Q: What does MACE-MPA-0 (machine-learned potential) give for ZrHfGe2O8 (I-4m2)?
A: The stiffness matrix element C44 is 76.91 GPa, the largest normal-mode wavenumber at the simulation cell's Brillouin-zone center is 850.5 cm-1, the VRH Poisson's ratio is 0.325, the aggregate compressional wave velocity VP is 6.890 km s⁻¹, the transverse wave speed cT in a polycrystalline solid is 3.506 km s⁻¹ and the Debye temperature derived from elastic moduli is 510.4 K.